Computed values

With GGA-PBEsol, we obtain for MnInSr2O5F in Pmmm (remark: not the ground state) a theoretical density of 5.778 g/cm3, an average nearest-neighbor distance ⟨d_NN⟩ of 2.077 Å, an a-axis lattice constant of 3.952 Å, a cell length b of 4.040 Å, a length of lattice vector c of 7.992 Å and an average nearest-neighbor distance at the 6-coordinate In site of 2.052 Å. With GGA-PBE, we obtain for HfZr2SiO8 in Cmmm a theoretical density of 6.147 g/cm3, an average nearest-neighbor distance ⟨d_NN⟩ of 1.937 Å, an a-axis lattice constant of 6.682 Å, a cell length b of 6.686 Å, a length of lattice vector c of 6.252 Å and an average nearest-neighbor distance at the 6-coordinate Hf site of 2.101 Å. Calculations on Ni3Ga in Fm-3m with GGA-PBEsol yield a theoretical density of 9.261 g/cm3, an average nearest-neighbor distance ⟨d_NN⟩ of 2.428 Å, an a-axis lattice constant of 5.607 Å and an average nearest-neighbor distance at the 8-coordinate Ni site of 2.428 Å. With r²SCAN, we obtain for CdO in Fm-3m a theoretical density of 8.088 g/cm3, an average nearest-neighbor distance ⟨d_NN⟩ of 2.362 Å, an a-axis lattice constant of 4.724 Å and an average nearest-neighbor distance at the 6-coordinate Cd site of 2.362 Å. Experiment gives it a density of 8.1 g/cm³ (298 K) and a = 4.69 Å (sodium chloride structure, 298 K). Calculations on CoNiB2 in I-4m2 with GGA-PBE yield a theoretical density of 7.258 g/cm3, an average nearest-neighbor distance ⟨d_NN⟩ of 1.935 Å, an a-axis lattice constant of 2.973 Å, a length of lattice vector c of 14.41 Å and an average nearest-neighbor distance at the 7-coordinate Ni site of 2.177 Å. With GGA-PBEsol, we obtain for Sn3S2Se in P-3m1 a theoretical density of 5.655 g/cm3, an average nearest-neighbor distance ⟨d_NN⟩ of 2.888 Å, an a-axis lattice constant of 4.106 Å, a length of lattice vector c of 10.04 Å and an average nearest-neighbor distance at the 6-coordinate Sn site of 2.902 Å. Calculations on Au2SbBi in P4/mmm with LDA yield a theoretical density of 13.42 g/cm3, an average nearest-neighbor distance ⟨d_NN⟩ of 2.797 Å, an a-axis lattice constant of 5.436 Å, a length of lattice vector c of 3.034 Å and an average nearest-neighbor distance at the 4-coordinate Au site of 2.876 Å. Calculations on MoTiN2 in P3m1 with GGA-PBE yield a theoretical density of 7.172 g/cm3, an average nearest-neighbor distance ⟨d_NN⟩ of 2.152 Å, an a-axis lattice constant of 2.889 Å and a length of lattice vector c of 22.02 Å. With r²SCAN, we obtain for Zr2SnBaO6 in Cmcm a theoretical density of 6.013 g/cm3, an average nearest-neighbor distance ⟨d_NN⟩ of 2.193 Å, an a-axis lattice constant of 8.419 Å, a cell length b of 8.310 Å, a length of lattice vector c of 8.439 Å and an average nearest-neighbor distance at the 4-coordinate Sn site of 2.381 Å. Calculations on Mg2SSe in Cm with r²SCAN yield a theoretical density of 2.725 g/cm3, an average nearest-neighbor distance ⟨d_NN⟩ of 2.479 Å, an a-axis lattice constant of 15.05 Å, a cell length b of 4.119 Å, a length of lattice vector c of 9.729 Å and a ∠(a, c) of the conventional cell of 104.6 deg. Calculations on KPS3 in C2/m with GGA-PBE yield a theoretical density of 1.912 g/cm3, an average nearest-neighbor distance ⟨d_NN⟩ of 2.297 Å, an a-axis lattice constant of 11.01 Å, a cell length b of 8.929 Å, a length of lattice vector c of 6.928 Å and a ∠(a, c) of the conventional cell of 122.0 deg. Calculations on InAuH4 in Cmmm (under 4.5 GPa pressure) with PBE+D3(BJ) yield a theoretical density of 8.398 g/cm3, an average nearest-neighbor distance ⟨d_NN⟩ of 1.845 Å and an average nearest-neighbor distance at the 10-coordinate In site of 2.546 Å. With GGA-PBE, we obtain for RuVNi2Si8 in P4/mmm a theoretical density of 4.798 g/cm3, an average nearest-neighbor distance ⟨d_NN⟩ of 2.376 Å, an a-axis lattice constant of 5.137 Å, a length of lattice vector c of 6.481 Å and an average nearest-neighbor distance at the 8-coordinate V site of 2.517 Å. With PBE+D3(BJ), we obtain for HfPtS2Se2 in P2/m a theoretical density of 7.704 g/cm3, an average nearest-neighbor distance ⟨d_NN⟩ of 2.488 Å, an a-axis lattice constant of 5.895 Å, a cell length b of 3.661 Å, a length of lattice vector c of 5.976 Å and a ∠(a, c) of the conventional cell of 95.53 deg. Calculations on hcp Hf in P63/mmc with LDA yield a theoretical density of 14.18 g/cm3, an a-axis lattice constant of 3.121 Å and a length of lattice vector c of 4.954 Å. Experiment gives Hf (P63/mmc) a density of 13.36 g/cm³ (298 K, theoretical (fully dense)) and a = 3.188, c = 5.042 Å (α, hcp, 273 K). With GGA-PBEsol, we obtain for InScN2 in P4/mmm a theoretical density of 6.548 g/cm3 and an average nearest-neighbor distance ⟨d_NN⟩ of 2.274 Å. Calculations on MnNa2F4 in I4/mmm with GGA-PBEsol yield a theoretical density of 2.941 g/cm3, an average nearest-neighbor distance ⟨d_NN⟩ of 2.083 Å, an a-axis lattice constant of 4.111 Å, a length of lattice vector c of 11.82 Å and an average nearest-neighbor distance at the 9-coordinate Na site of 2.727 Å. With r²SCAN, we obtain for IrRu3 in Pmm2 a theoretical density of 14.99 g/cm3, an average nearest-neighbor distance ⟨d_NN⟩ of 2.656 Å, an a-axis lattice constant of 2.715 Å, a cell length b of 4.293 Å, a length of lattice vector c of 4.709 Å and an average nearest-neighbor distance at the 12-coordinate Ir site of 2.689 Å. Calculations on L12 Cu3Pd in Pm-3m with GGA-PBE yield a theoretical density of 9.619 g/cm3, an average nearest-neighbor distance ⟨d_NN⟩ of 2.627 Å, an a-axis lattice constant of 3.715 Å and an average nearest-neighbor distance at the 12-coordinate Pd site of 2.627 Å. In the lab, it shows a = 3.65 Å (L1_2). With GGA-PBEsol, we obtain for Cd3Pd in Pm-3m (uniaxial strain ∥ [001]: +1.5%) a theoretical density of 10.21 g/cm3, an average nearest-neighbor distance ⟨d_NN⟩ of 2.922 Å, a minimum first-shell coordination distance d_min of Pd of 2.922 Å, a maximum first-shell Pd–neighbour separation r_max of 2.955 Å and an average lateral strain of -0.675 %. Calculations on TiNbC in P3m1 with GGA-PBE yield a theoretical density of 6.224 g/cm3, an average nearest-neighbor distance ⟨d_NN⟩ of 2.153 Å, an a-axis lattice constant of 3.086 Å, a length of lattice vector c of 4.941 Å and an average nearest-neighbor distance at the 3-coordinate Ti site of 2.137 Å. Calculations on BiNbNa2O6 in R-3 with GGA-PBEsol yield a theoretical density of 5.901 g/cm3, an average nearest-neighbor distance ⟨d_NN⟩ of 2.058 Å, an a-axis lattice constant of 5.594 Å, a length of lattice vector c of 13.83 Å and an average nearest-neighbor distance at the 3-coordinate Na site of 2.325 Å. Calculations on tetragonal Nb3Si with r²SCAN yield a theoretical density of 7.485 g/cm3, an average nearest-neighbor distance ⟨d_NN⟩ of 2.589 Å, an a-axis lattice constant of 10.23 Å, a length of lattice vector c of 5.206 Å and an average Nb-site bond length (first coordination sphere) of 2.981 Å. In the lab, it shows a density of 7.53 g/cm³ (Ti3P type) and a = 10.23, c = 5.18 Å (Ti3P type). Calculations on Bi3AuGa2 in P6/mmm with GGA-PBEsol yield a theoretical density of 10.75 g/cm3, an average nearest-neighbor distance ⟨d_NN⟩ of 2.907 Å, an a-axis lattice constant of 5.436 Å, a length of lattice vector c of 5.814 Å and an average nearest-neighbor distance at the 8-coordinate Au site of 3.081 Å. Calculations on InPd2Sb in P4/mmm with GGA-PBEsol yield a theoretical density of 10.34 g/cm3, an average nearest-neighbor distance ⟨d_NN⟩ of 2.863 Å, an a-axis lattice constant of 4.620 Å, a length of lattice vector c of 3.381 Å and an average nearest-neighbor distance at the 12-coordinate Pd site of 2.997 Å. Calculations on GaScN2 in I4_1/amd with GGA-PBEsol yield a theoretical density of 5.670 g/cm3, an average nearest-neighbor distance ⟨d_NN⟩ of 2.065 Å, an a-axis lattice constant of 4.461 Å, a length of lattice vector c of 8.398 Å and an average nearest-neighbor distance at the 6-coordinate Ga site of 2.165 Å. Calculations on SiGe in P6_3/mmc with GGA-PBE yield a theoretical density of 4.548 g/cm3, an average nearest-neighbor distance ⟨d_NN⟩ of 2.642 Å, an a-axis lattice constant of 3.814 Å, a length of lattice vector c of 5.839 Å and a minimum Si–neighbor distance d_min of 2.642 Å. With GGA-PBEsol, we obtain for gold a theoretical density of 19.26 g/cm3, an average nearest-neighbor distance ⟨d_NN⟩ of 2.885 Å, an a-axis lattice constant of 4.080 Å and an average nearest-neighbor distance at the 12-coordinate Au site of 2.885 Å. In experiments on it, the density is 19.3 g/cm³ (native gold) and a = 4.07 Å (fcc, 298 K). With GGA-PBEsol, we obtain for ZrSi4C5 in I-4 a theoretical density of 3.855 g/cm3, an average nearest-neighbor distance ⟨d_NN⟩ of 1.917 Å, an a-axis lattice constant of 7.073 Å, a length of lattice vector c of 4.540 Å and an average nearest-neighbor distance at the 4-coordinate Zr site of 2.161 Å. With GGA-PBEsol, we obtain for TiHfY2O7 in Cm a theoretical density of 5.103 g/cm3, an average nearest-neighbor distance ⟨d_NN⟩ of 1.945 Å, an a-axis lattice constant of 6.750 Å, a cell length b of 9.383 Å, a length of lattice vector c of 5.390 Å and a ∠(a, c) of the conventional cell of 100.2 deg. Calculations on AlMoWNi in F-43m with GGA-PBE yield a theoretical density of 10.43 g/cm3, an average nearest-neighbor distance ⟨d_NN⟩ of 2.664 Å, an a-axis lattice constant of 6.152 Å and an average nearest-neighbor distance at the 8-coordinate Ni site of 2.664 Å. With GGA-PBEsol, we obtain for 4H-elemental silicon a theoretical density of 2.326 g/cm3, an average nearest-neighbor distance ⟨d_NN⟩ of 2.350 Å, an a-axis lattice constant of 3.835 Å, a length of lattice vector c of 12.59 Å and an average nearest-neighbor distance at the 4-coordinate Si site of 2.353 Å. Measurements on Si (P63/mmc) find a = 3.84, c = 12.59 Å (4H, single crystal, X-ray diffraction). Measurements on Si (α) find a density of 2.33 g/cm³ (298 K).